Simulation summary

* interstitial H near the nitrided SiO2/4H-SiC(11-20) interface, 2.1 Å inside a-SiO2 from interface 1, coordinated by 1 N (q = +1) or 1 Si (q = -1): r2SCAN (remark: one site in one model; a metastable level in HSE06; its rebonding leaves an atom further out short of a bond; the same calculation in HSE06 missed its lab check) (0/-1) charge transition level above the VBM of 4H-SiC 1.35 eV